Simulation summary

| formula | case | functional | remark | result |
|---|---|---|---|---|
| gaseous Mo(CO)5(NMe3)⁺ | doublet, cation of: pentacarbonyl(trimethylamine)molybdenum | ωB97X-D3(BJ) | - | shortest centre–ligand Mo–C bond distance 2.071 Å; maximum centre-to-ligand Mo–C distance 2.100 Å; d(Mo–N) 2.306 Å; θ_min(C–Mo–C) 84 deg; max. bond angle C-Mo-C 176 deg; smallest ∠(C–Mo–N) 91 deg |
| gaseous Mo(vtms)(CO)4 | name: tetracarbonyl(vinyltrimethylsilane)molybdenum | ωB97X-D3(BJ) | a structure keeps a stray imaginary mode | shortest centre–ligand Mo–C bond distance 1.938 Å; maximum centre-to-ligand Mo–C distance 2.444 Å; θ_min(C–Mo–C) 85 deg; max. bond angle C-Mo-C 169 deg; smallest C-Mo-vtms angle 93 degrees; largest C-Mo-vtms angle 173 degrees |